Ti3Ta4SiC4 in P3m1, neutral Ta-on-Ti antisite defect (site 3 of 3), 48-atom supercell, referenced to the pure elements by DFT (r2SCAN) → formation energy 0.7 eV
MoMnAs (110) surface in F-43m, 9.9 Å thin film by DFT (r2SCAN) (remark: doubtful) → surface energy 1.9 J/m2
Zr5NbC6 in C2/m by optPBE-vdW (remark: doubtful: it includes the strain energy of another functional's geometry) → formation energy -1.0 eV/atom
V2Mo3Cr4 (10-10) surface in P-3m1, 14.5 Å thin film by hybrid DFT (HSE06) → work function 4.1 eV
NbC2 in P6_3/mmc by DFT (PBEsol) → density of states within about 0.4 eV of the Fermi level 0.366 states/eV per atom
Sn3S4Se2 in C2/m by HSE06@PBE → calculated smallest direct gap 1.746 eV
LaRhGa in P4/nmm, (100) surface, 8.6 Å film by HSE12s → calculated band gap 0.0 eV
FrSeO2F in P2_1/m by sX-LDA → calculated band gap 5.1 eV
YSc2InN4 (110) surface in Imma, 9.2 Å thin film by hybrid DFT (HSE06) → electron affinity 2.0 eV
GaNbO4 (010) surface in Pnc2, 9.3 Å thin film by LAK (remark: doubtful: it includes the strain energy of another functional's geometry) → surface energy 1.4 J/m2
In2Al5GaTe3SeS4 in Cm by rVV10 → hole mass (harmonic mean over directions) 0.315 m_e, energy of mixing from In2Al5GaTe4S4 and In2Al5GaSe4S4 in the Cm structure 4.685 meV/atom
Cr5Mn in C2/m by DFT (PBEsol) → lowest optical phonon at the zone centre (negative if imaginary) 159.4 cm⁻¹